compound & symmetry & theory & lowest q = 0 optical phonon frequency ν$_{opt}$ (minus sign if imaginary) [cm-1] \\
\hline
Cs2NbF4 & I4/mmm & r2SCAN & 34.66 \\